First-principles data

According to r2SCAN, Al3Ge (Pm-3m, No. 221) has a relative width of the superconducting gap distribution on the Fermi surface in r2SCAN, with any spin-orbit coupling correction of 32 %, a clean-limit λL (r2SCAN, SOC-corrected where applicable) of 22 nm, a r2SCAN superconducting coherence length in the clean limit, including any spin-orbit correction of 129 nm, a λep⟨(ħω)²⟩ of 340 meV² and a logarithmic average phonon frequency ω_log in r2SCAN, including any spin-orbit correction of 12.5 meV.
According to rev-vdW-DF2, Bi4Sc5Te (I4/m, No. 87) has a volume of 26.4 Å3/atom.
According to r2SCAN+U+rVV10, Sn2TiO6 (P42/mnm, No. 136) has a r2SCAN+U phonon thermal conductivity in the a direction at 300 K from Boltzmann transport theory of 20.81 W/mK, a lattice thermal conductivity along the b axis at 300 K (BTE, r2SCAN+U) of 20.81 W/mK, a κph ∥ c (300 K, BTE, r2SCAN with Hubbard U) of 24.90 W/mK, a Γ_4ph/Γ_total of heat-carrying phonons at 300 K (r2SCAN+U, BTE) of 3.4 %, a MFP above which phonons contribute half of κL at 300 K from the Boltzmann transport equation with r²SCAN+U of 73.5 nm and an average κL at 300 K without isotope scattering (r2SCAN+U, phonon BTE) of 22.80 W/mK.
According to r2SCAN, ErNaP2S6 (P-1, No. 2) has a modulus of elasticity in shear of 17 GPa and an E-modulus of 43 GPa.
At the r2SCAN+rVV10 level, AlGe2As (I-42d, No. 122) shows a volume of 23.4 Å3/atom.
At the r2SCAN level, the (102) surface of AgBiOTe (P4/nmm) shows a γ_surf of 0.40 J/m².
At the r2SCAN+U level, Ni2CuSeO6 (P1, No. 1) shows a modulus of elasticity in shear of 69 GPa and an E-modulus of 183 GPa.
At the r2SCAN level, Ru2Gd5O12 (C2/m, No. 12) shows an enthalpy of formation of -2.93 eV/atom.